{"compound": "Sc3CoRu2", "space_group": "Cmmm", "method": "r²SCAN, for the best-conducting or the mean polarisation", "remark": "above a zero of ε1 at 1.52 eV that is too damped to count", "first plasmon energy Ep (best-conducting or mean polarisation) [eV]": 11.92}
{"compound": "Cu2MgSiSe3S", "space_group": "Cm", "method": "r2SCAN meta-GGA", "average volume per atom [Å^3/atom]": 21.0}